DFT results

orthorhombic lanthanum metaphosphate in #20 / HSE / formation energy: -2.7 eV per atom
rhombohedral SrSn2P2 in #166 / r²SCAN / formation energy: -0.6 eV per atom
Ga7Al8Sb17 in P1, no spin / HSEsol / formation energy: -0.2 eV per atom
Sc4Sb3Se in Cmmm / GGA-PBEsol / formation energy: -1.2 eV per atom
L12-ordered Pt3Cu / r²SCAN / formation energy: -0.1 eV per atom
orthorhombic Y5Sn4 in #62 / r²SCAN / formation energy: -0.9 eV per atom
rhombohedral Mg3WO6 in #146 / r2SCAN+rVV10 / formation energy: -2.8 eV per atom
tetragonal Ba2ScPt7As3 in #119 / r²SCAN / formation energy: -0.9 eV per atom
rhombohedral Li5BrCl4 in #166 / r²SCAN / formation energy: -2.0 eV per atom
triclinic SbTeSe2 in #1 / vdW-DF-cx / formation energy: -0.1 eV per atom
Ca16OsSi7O32 in Cm / r²SCAN / formation energy: -3.2 eV per atom
AgCdInS3 in Cm / r2SCAN+rVV10 / formation energy: -0.6 eV per atom
orthorhombic gallium arsenate in #20 / HSE / formation energy: -1.6 eV per atom [measured: GaAsO4 (P3121): formation enthalpy = -240.6 kcal/mol (298 K)]
SrMg5Ge2 in Immm / DFT-LDA / formation energy: -0.3 eV per atom
melilite-type Ca2ZnGe2O7 / r²SCAN / formation energy: -2.4 eV per atom
tetragonal ZnAl2SiN4 in #121 / r2SCAN+rVV10 / formation energy: -1.3 eV per atom
Li2Pd5Te in I4/mmm / r²SCAN / formation energy: -0.4 eV per atom
tetragonal Gd2PdSb4 in #115 / r²SCAN / formation energy: -0.9 eV per atom
tetragonal Ca5In3 in #140 / r²SCAN / formation energy: -0.5 eV per atom
HgZnTe2 in P-4m2 / r²SCAN / formation energy: -0.4 eV per atom
triclinic Hf27Zr26MoN54 in #2 / r²SCAN / formation energy: -1.9 eV per atom
RuIr7 in Fm-3m / r²SCAN / formation energy: 0.0 eV per atom
trigonal platinum dibismuthide in #157 / r2SCAN+rVV10 / formation energy: -0.2 eV per atom
KPrSiSe4 in P21 / r²SCAN / formation energy: -1.5 eV per atom